crystal; space group; method; result
Ba2La3Cr3Ti2O15; Cmmm; r2SCAN+U; distance to the next valence band of its spin 0.00 eV
Rb3CeY2Te6; C2/m; r2SCAN+rVV10; "distance to the next valence band of its spin 0.72 eV; distance to the valence top of the other spin 0.68 eV"
CuIn2GeO6; P1; r²SCAN; distance to the next valence band of its spin 0.38 eV
Li2FeO3; C2/m; r2SCAN+U; distance to the next valence band of its spin 0.04 eV
NaCdPuCl6; P-31c; r2SCAN+rVV10; "distance to the next valence band of its spin 0.00 eV; distance to the valence top of the other spin 2.36 eV"
CeFe2GeO6; C2/m; r2SCAN+U; distance to the next valence band of its spin 0.00 eV
Rb2PbRhCl8; P-1; r2SCAN+rVV10; distance to the next valence band of its spin 0.18 eV
Cu3FeO6; Cmmm; r2SCAN+U; distance to the next valence band of its spin 0.16 eV
CaIrSiO6; P-31c; r²SCAN; distance to the next valence band of its spin 0.00 eV
MnGeF6; R-3; r2SCAN+U; distance to the next valence band of its spin 0.08 eV
Tl3CaMn2Cl9; P-3m1; r2SCAN+U+rVV10; distance to the next valence band of its spin 0.00 eV
NaFe(SO4)2; C2/m; r2SCAN+U; distance to the next valence band of its spin 0.11 eV
NH4MnBr3; P63; r2SCAN+U+rVV10; distance to the next valence band of its spin 0.00 eV
C15H17CuN5O; P21; r2SCAN+rVV10; "distance to the next valence band of its spin 0.00 eV; distance to the valence top of the other spin 0.47 eV"
CsFePO4·6H2O; Imm2; r2SCAN+U; "distance to the next valence band of its spin 1.99 eV; distance to the valence top of the other spin 1.51 eV"
Y2CrS4; Pca21; r²SCAN; distance to the next valence band of its spin 0.00 eV